First-principles data

| Crystal | Space group | Case | Theory | Remark | Electron affinity (EA) [eV] | lab value |
|---|---|---|---|---|---|---|
| monoclinic Ge₂SiN₄ | P2₁/m | (010) surface plane, 6.1 Å thick | HSE06@PBE | - | 4.50 | - |
| AlGa₅Te₅Se | - | freestanding sheet | GGA-PBE | - | 3.84 | - |
| orthorhombic zirconium tin selenide ZrSnSe₄ | Imma | (110) surface plane, 8.2 Å thick | GGA-PBE | - | 5.47 | - |
| orthorhombic GeSiO₄ | C222₁ | (110) surface plane, 10.2 Å thick | vdW-DF-cx | doubtful: a label or description may not fit the structure that was computed | 4.63 | - |
| trigonal tin oxide SnO₂ | P3₂21 | (0001) surface plane, 6.3 Å thick | GGA-PBE | - | 6.28 | SnO2 (P42/mnm): electron affinity 4.5 eV |
| SrLi4CTe | R3m | (11-20) surface, 6.4 Å film | DFT-LDA | doubtful: the cells may differ in a second way, such as a distortion that only some of them made, so their differences needn't come from the stated change | 2.40 | - |
| AsSbSTe2 | R3m | sheet, 3 layers | PBE0@PBE | - | 3.83 | - |
| r-BN | R3m | freestanding sheet, 3-layer slab | r2SCAN+rVV10 | doubtful | 1.32 | BN (cubic, F-43m): electron affinity -0.3 eV |
| monoclinic yttrium niobium oxide YNbO₄ | P2₁ | (001) surface plane, 5.3 Å thick | GGA-PBE | - | 1.17 | - |
| orthorhombic manganese mercury sulfide Mn₂HgS₃ | Imm2 | (100) surface plane, 4.1 Å thick | GGA-PBE | - | 4.40 | - |
| monoclinic gallium aluminum arsenide Ga₃AlAs₄ | Cm | (010) surface plane, 4.1 Å thick | PBE+D3(BJ) | - | 3.73 | - |
| tetragonal indium aluminum arsenide In₂AlAs₃ | I4̄m2 | (100) surface plane, 10.5 Å thick | DFT-LDA | - | 4.40 | - |
| trigonal GeSiCSn | P3m1 | (112̄0) surface plane, 3.7 Å thick | GGA-PBEsol | - | 4.09 | - |
| rhombohedral Al₂AsBi | R3m | (112̄0) surface plane, 8.6 Å thick | HSE06 hybrid DFT | - | 3.72 | - |
| AlGa2N3 | Imm2 | (100) surface, 7.9 Å film | GGA-PBE | - | 3.74 | - |
| orthorhombic In₂Al₃P₄As | Imm2 | (100) surface plane, 8.0 Å thick | HSE06@PBE | - | 3.92 | - |
| CsCl-type CsH | - | (110) surface plane, 16.3 Å thick | GGA-PBE | - | 0.77 | - |
| trigonal Al₃As₂Sb | P3m1 | (112̄0) surface plane, 6.2 Å thick | r2SCAN+rVV10 | - | 4.97 | - |
| AlCl3 | - | neutral Cl vacancy in a sheet, 32-atom cell | GGA-PBEsol | - | 3.75 | - |
| tetragonal indium aluminum phosphide In₃Al₂P₅ | I4̄m2 | (100) surface plane, 6.1 Å thick | GGA-PBE | - | 4.89 | - |
| B3 AlP | - | (110) surface plane, 9.7 Å thick | PBE+D3(BJ) | - | 4.58 | - |
| GaS | R-3m | sheet, 3 layers | HSE06@PBE | - | 3.56 | - |
| alpha-CuInSe₂ | - | (110) surface plane, 4.1 Å thick | GGA-PBEsol | - | 4.03 | CuInSe2 (chalcopyrite, I-42d): electron affinity 4.6 eV (300 K) |
| tetragonal lithium aluminum oxide LiAlO₂ | P4₁2₁2 | (001) surface plane, 9.4 Å thick | GGA-PBEsol | - | 2.53 | - |